According to r2SCAN, a (100)-oriented surface of V₄Cr₅ (I4/mmm, #139) (d_slab = 8.6 Å) has a DOS within ~0.2 eV of EF of 1.081 states/eV per atom. At the HSE12s level, a (001)-oriented surface of TiPdP (Pnma, #62) (d_slab = 10.9 Å) shows a DOS within ~0.2 eV of EF of 0.537 states/eV per atom. According to MS0, a (100)-oriented surface of Mg₃Zn₂ (Immm, #71) (d_slab = 8.8 Å) (remark: doubtful) has a DOS within ~0.2 eV of EF of 0.446 states/eV per atom. According to HISS, a (100)-oriented surface of Mn₂Fe (C2/m, #12) (d_slab = 17.3 Å) has a DOS within ~0.2 eV of EF of 0.607 states/eV per atom.